Calculated properties

| Compound | Symmetry | Functional | Remark | Mixing energy relative to RbKAu2S2 and RbKAu2Se2 in the Amm2 structure [meV per atom] |
|---|---|---|---|---|
| Au4K2Rb2SeS3 | Imm2, #44 | HSE06 | doubtful: it includes the strain energy of another functional's geometry | 2.946 |